Sc2AuGa2 in P4/mbm was studied in r²SCAN, where its first-neighbor distance r(Ga–Ga) equals 2.50 Å, its d_NN(Au–Ga) equals 2.60 Å and its d_NN(Sc–Ga) equals 2.80 Å.
YBi2 in I4/mcm was studied in r2SCAN+rVV10, where its density of states at the Fermi level equals 0.39 per eV per atom.
GeVSe3 in P-1, no. 2 was studied in r2SCAN+rVV10, where its in-plane electron mass equals 17 m₀, its electron DOS mass m_de equals 7.6 m₀, its effective density of states at the conduction band edge at room temperature equals 5.3e+20 cm^-3, its separation between the lowest conduction band and the next one of the same spin equals 0.07 eV, its effective hole mass equals 7.1 m₀ and its m_h* (∥ layers) equals 5.2 m₀.
Within r²SCAN, monostrontium ruthenate in R-3c, no. 167 is found to have an absolute value of the nuclear quadrupole coupling constant of ruthenium of 9.77 MHz, a position of the highest-frequency peak in the ruthenium NQR spectrum of 2.93 MHz, an oxygen electric field gradient (V_zz) of 10.1 ×10²¹ V/m², an EFG asymmetry parameter η at the O site of 0.02, an absolute value of the nuclear quadrupole coupling constant of oxygen of 6.25 MHz and a position of the highest-frequency peak in the oxygen NQR spectrum of 1.87 MHz.
AgAuAl in I4mm was studied in r²SCAN, where its average partial charge on silver by Bader partitioning equals -0.37 e, its average partial charge on gold by Bader partitioning equals -1.29 e and its average partial charge on aluminum by Bader partitioning equals 1.66 e.
the rubidium strontium chromium oxide Rb2SrCr2O8 in R-3m, no. 166 was studied in r2SCAN shifted to the HSE06 gap, where its refractive index at 589 nm (E ⊥ c) equals 1.99 and its refractive index along the c axis at 589 nm equals 1.98.
SrCo12B6 in R-3m was studied in r²SCAN, where its mean atoms-in-molecules (AIM) basin volume for Sr equals 16.0 Å^3, its mean atoms-in-molecules (AIM) basin volume for Co equals 10.5 Å^3 and its mean atoms-in-molecules (AIM) basin volume for B equals 8.1 Å^3.
Within r2SCAN+rVV10, C9H9Cl3 in P-1, no. 2 is found to have a 45 component of the elastic stiffness tensor in Voigt notation of 0.3 GPa, a 46 component of the elastic stiffness tensor in Voigt notation of -4.2 GPa and a 56 component of the elastic stiffness tensor in Voigt notation of 0.5 GPa.